[RPBE//rev-vdW-DF2] RhSi (Pnma), (100)-oriented surface, outer planes as cut: Si/Si/Rh/Rh at depths of 0.0/0.7/1.7/1.8 Å, axes: 5.6 × 3.1 × 6.4 Å (remark: not checked against measurements): work function = 4.81 eV
[RPBE//rev-vdW-DF2] N(CH3)2/RuSi(110), CsCl-type, Ru/Si-terminated surface, 0.97 nm² of surface per periodic cell (remark: not checked against measurements): average formation energy per adsorbate at a coverage of 1.0 nm⁻², relative to gas-phase CH4, NH3 and H2 = 2.69 eV, average formation energy per adsorbate at a coverage of 2.1 nm⁻², relative to gas-phase CH4, NH3 and H2 = 2.69 eV, average formation energy per adsorbate at a coverage of 3.1 nm⁻², relative to gas-phase CH4, NH3 and H2 = 2.85 eV, average formation energy per adsorbate at a coverage of 4.1 nm⁻², relative to gas-phase CH4, NH3 and H2 = 2.90 eV, average formation energy per adsorbate at a coverage of 5.1 nm⁻², relative to gas-phase CH4, NH3 and H2 = 3.12 eV
[r2SCAN+rVV10] hydroxyl-covered (0001) face of alpha-Al2O3 bearing 15.3 bridged OH groups per square nanometre, surface O atom (bonded to 2 Al, and to N of the adsorbate; accepting an H bond from O; 0.1 Å below the adsorbate-free surface's top heavy atom) beside reacted NH (turned into NH2 (with H from the slab, on O)), adsorbed at a surface density of 0.73 × 10¹⁴ per cm² (remark: other products may be lower): min. O-Al bond distance = 1.83 Å, largest bonded O–Al distance = 1.94 Å, surface–adsorbate O–N bond length = 1.43 Å, hydrogen-bond distance to the H of the donor O–H group = 2.12 Å
[PBEsol ΔSCF on r2SCAN+rVV10 geometries] (101) surface of α-cristobalite SiO2 bearing 2.4 trimethylsiloxy and 2.4 OH groups per square nanometer, C atom (in C5H8O2; bonded to O and 2 C, and to C of the surface) of reacted acetylacetone (enol) (turned into C6H11O2 (with CH3 from the slab, on Si)), adsorbed at a surface density of 0.61 × 10¹⁴ per cm² (remark: its lab check passed, but had no case like this; one of several forms of this termination; other products may be lower): binding energy Eb of the carbon 1s level with respect to the vacuum level of the surface without adsorbates (calibrated to one measured line) = 291.51 eV
[DFT-LDA] Sc-doped monoclinic HfO2 (P21/c) with Sc on 6.25% of cation sites and charge-compensating vacancies on 1.56% of O sites, epitaxially strained to the (111) plane of the polar phase at 0% biaxial strain, in its own lowest-energy orientation, single Hf30Sc2O63 SQS (remark: not checked against measurements; the monoclinic phase is strongly distorted): εr^S (static, mean) = 22.9, out-of-plane static dielectric constant at constant strain, long axis about 55° and twofold axis about 55° off the film normal, the normal lying in its acute angle = 20.6, average high-frequency dielectric constant ε∞ = 4.94, smallest principal component of the clamped static dielectric tensor = 15.7, second-largest principal static permittivity at constant strain = 21.3, largest principal static dielectric constant at fixed strain = 31.7
[transition-state theory on r2SCAN+rVV10] bare Mo(110), (cyclopentadienyl)tris(dimethylamido)hafnium adsorbed, 1.12 nm² cell: activation energy for molecular desorption from the Arrhenius equation at 250 °C = 3.31 eV, log10 of the pre-exponential for desorption of the adsorbed molecule without reaction, in s⁻¹, at 250 °C = 23.3, common logarithm of k_des in s⁻¹ for the molecularly adsorbed species leaving intact at 150 °C = -16.1, common logarithm of k_des in s⁻¹ for the molecularly adsorbed species leaving intact at 250 °C = -8.6, common logarithm of k_des in s⁻¹ for the molecularly adsorbed species leaving intact at 350 °C = -3.5, common logarithm of k_des in s⁻¹ for the molecularly adsorbed species leaving intact at 450 °C = 0.2
[RPBE] Al3Ta (I4/mmm), missing tantalum atom, tetragonal D0_22-ordered, space group I4/mmm (No. 139) (remark: the same calculation in r2SCAN missed its lab check on diffusion in compounds): effective formation energy at 300 °C and exact stoichiometry = 1.16 eV
[PBEsol + Boltzmann transport with a constant mean free path] Pt2ZrIn (Fm-3m), relaxed using the r2SCAN functional (remark: the same calculation in r2SCAN missed its lab check; the lattice has imaginary phonons at 295 K in one or more functionals): Hall carrier concentration nH at 295 K (from the magnitude of the mean RH) = 117 ×10²² cm⁻³, ratio of Hall mobility to mean free path (in nm) at 295 K = 0.0531 cm²/Vs